Calculated properties

Compound	Space group	Functional	Exfoliation energy [meV/Å²]	Exfoliation energy without the dispersion term [meV/Å²]
PdGeTe4	No. 10	r2SCAN+rVV10	34.1	15.88